First-principles data

BaNiF$_4$ (space group Cmc2$_1$, No. 36) (on the r2SCAN+rVV10 structure) was studied in HSE06 (remark: on the structure from r²SCAN+rVV10, of the electrons alone, at long wavelengths), where its index of refraction equals 1.56 and its birefringence Δn equals 0.0386. triclinic Ag$_2$Mo$_2$O$_7$ was studied in revPBE (remark: it relaxed far from the starting structure; of the electrons alone, at long wavelengths), where its index of refraction equals 1.61 and its birefringence Δn equals 0.272.